Simulation summary

ClF3Ti (I4/m, #87)
functional: r2SCAN+rVV10
E_f: -3.21 eV atom⁻¹

Hf3Ir2Mn (Cmmm, #65)
functional: r2SCAN
E_f: -0.73 eV atom⁻¹

spinel S4Sc2Zn
functional: r2SCAN+D3
E_f: -1.86 eV atom⁻¹

MgBe2Nb2S6 (Pm)
functional: r2SCAN
E_f: -1.35 eV atom⁻¹

BBe2FO3 (R-3c, #167)
functional: PBE
E_f: -2.80 eV atom⁻¹

GaGePdRhU (P4/nmm, #129)
functional: r2SCAN
E_f: -0.66 eV atom⁻¹

Bi2Pb5Pd (I4/m, #87)
functional: r2SCAN
E_f: -0.05 eV atom⁻¹

Ba5O11Ti3 (Amm2, #38)
functional: r2SCAN
E_f: -3.31 eV atom⁻¹

CaN2W (P63/mmc, #194)
functional: PBE
E_f: -0.91 eV atom⁻¹

AlCuTi (Cmcm, #63)
functional: r2SCAN
E_f: -0.40 eV atom⁻¹

InO4Os (P21/c, #14)
functional: r2SCAN
E_f: -1.41 eV atom⁻¹

H4InLi (I-4, #82)
functional: r2SCAN
E_f: -0.02 eV atom⁻¹

Be4CrMn (F-43m, #216)
functional: r2SCAN
E_f: -0.20 eV atom⁻¹

LiNa3O16Re4 (P-43m, #215)
functional: HSE06
E_f: -1.81 eV atom⁻¹

delafossite AgN2Ta
functional: r2SCAN+rVV10
E_f: -0.66 eV atom⁻¹

YMnSi (Pnma)
functional: r2SCAN
E_f: -0.66 eV atom⁻¹

As2Cu2Li (C2/m, #12)
functional: r2SCAN+rVV10
E_f: -0.24 eV atom⁻¹

double perovskite La2MgO6Pt
functional: r2SCAN+rVV10
E_f: -2.81 eV atom⁻¹

Mg2OF2 (P-3m1)
functional: r2SCAN+rVV10
E_f: -3.45 eV atom⁻¹

O2Pt (P-31m, #162), spin-unpolarized
functional: r2SCAN+rVV10
E_f: -0.57 eV atom⁻¹
measured: O2Pt (phase not stated): formation enthalpy -133.3 kJ/mol

Cs3Pb4Tl (Cmcm, #63)
functional: r2SCAN
E_f: -0.32 eV atom⁻¹

Fe5Nb2O12 (R3)
functional: r2SCAN+rVV10
E_f: -2.11 eV atom⁻¹

BaMnN2 (I-42d, #122)
functional: r2SCAN
E_f: -0.67 eV atom⁻¹

BeCu2O3 (Cmc21, #36)
functional: r2SCAN
E_f: -1.30 eV atom⁻¹